r²SCAN gives Mn3Sb2 in R-3m (remark: doubtful; without LO-TO splitting) a highest zone-center phonon of 224 cm⁻¹. MACE-MPA-0+D3(BJ) (machine-learned potential) predicts that rhombohedral SrTl₂O₂ in R-3m, #166 (remark: without LO-TO splitting) has a highest zone-center phonon of 397 cm⁻¹. PBEsol predicts that trigonal TiTa₆Nb₂ in P-3m1, #164 (remark: without LO-TO splitting) has a highest zone-center phonon of 200 cm⁻¹. MACE-MPA-0 (machine-learned potential) gives Pb5S3Te2 in R-3m (remark: without LO-TO splitting) a highest zone-center phonon of 237 cm⁻¹. SevenNet-0 (machine-learned potential) predicts that hexagonal TiCo₆Sn₆ in P6/mmm, #191 (remark: without LO-TO splitting) has a highest zone-center phonon of 292 cm⁻¹. PET-OMat-S (machine-learned potential) gives orthorhombic Ti₄FeNi in Cmmm, #65 (remark: without LO-TO splitting) a highest zone-center phonon of 320 cm⁻¹. PET-MAD-S 1.6 (machine-learned potential) gives Ag4Sn2Se5 in R-3m (remark: without LO-TO splitting) a highest zone-center phonon of 183 cm⁻¹. PBEsol predicts that LaIrNi2 in R3m (remark: without LO-TO splitting) has a highest zone-center phonon of 260 cm⁻¹.